DFT results

HSE06 predicts that Pd incorporated on the Zr sublattice in m-zirconia (charge +1, spin 1/2, about C1 symmetry, nucleus: Zr with 7 O at 2.04 to 2.30 Å, 4.78 Å from the atom with the most spin) (remark: hardly checked against measurements for such a metal; a lower, rearranged state exists; the isotropic part is numerically unsure by about 3 MHz; the isotropic part lacks core polarization) has an isotropic ⁹¹Zr hyperfine coupling a of -0.56 MHz.